Computed values

Ni2CoFeMn2 (space group P3m1, no. 156), sheared by +1.5% between the [11-20] and [1-100] axes by DFT (PBEsol) -> density of states within about 0.2 eV of the Fermi energy 1.453 states/eV per atom, electron spin polarization in an energy window around EF -23.43 %, maximum spin magnetic moment on a single atom 3.095 μB, elastic strain energy 0.656 meV/atom, stress in shear 1.239 GPa
Mo5Ti3 (space group P4/mmm, no. 123), +1.2% (110) biaxial strain by r2SCAN meta-GGA -> density of states within about 0.2 eV of the Fermi energy 1.054 states/eV per atom, elastic strain energy 3.340 meV/atom, average in-plane stress (tensile positive) 2.621 GPa
NiPtFe6 (space group Fm-3m, no. 225), +2.25% (110) biaxial strain by BEEF-vdW -> density of states within about 0.2 eV of the Fermi energy 1.044 states/eV per atom, electron spin polarization in an energy window around EF -64.96 %, maximum spin magnetic moment on a single atom 2.634 μB
Ti2Cd (space group P63/mmc) by DFT (PBEsol) -> density of states within about 0.2 eV of the Fermi energy 1.380 states/eV per atom, electron spin polarization in an energy window around EF -24.23 %, VRH shear modulus G 42.19 GPa, aggregate Young's modulus Y (VRH) 110.8 GPa, stiffness matrix element C11 178.4 GPa, stiffness matrix element C12 109.1 GPa
ordered Ga0.5In1.5NSb (space group Pm, no. 6), +1.2% [001] uniaxial strain by HSE06 hybrid DFT (remark: doubtful: the average over energy may be far from the value at the Fermi level itself, and can even change the other way) -> density of states within about 0.2 eV of the Fermi energy 0.243 states/eV per atom
Au3YB2 (space group P6/mmm, no. 191) by DFT (PBEsol) -> density of states within about 0.2 eV of the Fermi energy 0.535 states/eV per atom, VRH shear modulus G 52.46 GPa, aggregate Young's modulus Y (VRH) 142.4 GPa, stiffness matrix element C11 215.5 GPa, stiffness matrix element C12 132.7 GPa, stiffness matrix element C13 139.4 GPa
Hf2SiPTe2 (space group P-4m2) by r²SCAN+rVV10 -> density of states within about 0.2 eV of the Fermi energy 0.198 states/eV per atom
1T-tantalum(IV) selenide by rev-vdW-DF2 -> density of states within about 0.2 eV of the Fermi energy 0.514 states/eV per atom, average vF 5.334 10⁵ m/s
TaSiC2 (space group P-4m2, no. 115) by MS2 -> density of states within about 0.2 eV of the Fermi energy 0.493 states/eV per atom, average vF 4.191 10⁵ m/s
CoAlNb (space group P63/mmc, no. 194), same cell size and shape as NbRuCo by HSE06 hybrid DFT (remark: doubtful: the cells may be in different spin or electronic states, so their differences needn't come from the stated change) -> density of states within about 0.2 eV of the Fermi energy 0.406 states/eV per atom
Co4Fe3Ge (space group P4/mmm, no. 123) by DFT (PBEsol) -> density of states within about 0.2 eV of the Fermi energy 0.801 states/eV per atom, electron spin polarization in an energy window around EF -54.37 %, maximum spin magnetic moment on a single atom 2.766 μB, MAE (positive for easy axis) 0.001 meV/atom, volumetric magnetocrystalline anisotropy Kmc (positive for easy axis, negative for easy plane) 0.018 MJ/m³, mL (most magnetic element) 0.058 μB
A15 Mo3Al (space group Pm-3n) by DFT (PBEsol) (remark: doubtful: the average over energy may be far from the value at the Fermi level itself, and can even change the other way) -> density of states within about 0.2 eV of the Fermi energy 0.435 states/eV per atom
Sc2SbS (space group R-3m, no. 166), same cell size and shape as Sc2BiS by DFT (PBEsol) -> density of states within about 0.2 eV of the Fermi energy 0.500 states/eV per atom, average vF 4.530 10⁵ m/s, VRH shear modulus G 45.90 GPa, aggregate Young's modulus Y (VRH) 114.6 GPa, stiffness matrix element C11 126.1 GPa, stiffness matrix element C12 37.09 GPa
BaRh2Ge2 (space group I4/mmm) by rev-vdW-DF2 -> density of states within about 0.2 eV of the Fermi energy 0.274 states/eV per atom
SnIn2Cu4Ca (space group R-3m, no. 166) by BLYP -> density of states within about 0.2 eV of the Fermi energy 0.397 states/eV per atom
Sn2GeSi (space group P-6m2) by DFT-LDA -> density of states within about 0.2 eV of the Fermi energy 0.039 states/eV per atom